Simulation summary

FeNi7 (P4/mmm)
functional: r²SCAN
density: 9.08 g/cm³
energy above competing phases: 12 meV/atom
cohesive energy: 4.71 eV/atom
states at Fermi level: 1.02 per eV per atom

NiPt3Si4 (P2_1/m)
functional: LDA
energy of formation: -0.70 eV/atom